Computed values

formula; case; method; remark; quadrupole coupling C_Q of ⁷¹Ga [MHz]; field-gradient asymmetry η
amorphous InGaZnO4; "Ga atom (bonded to 4 O; 3.51 Å from the defect) at interstitial H (charge -1; as H on metal; nearest metals Zn at 1.6 Å, Zn at 1.7 Å, Ga at 2.5 Å, Ga at 2.8 Å and In at 3.5 Å)"; r2SCAN; "such values missed their lab check; a learned potential made the glass; usually not the lowest form at this charge; includes a lasting rearrangement of the glass"; 17.9; 0.27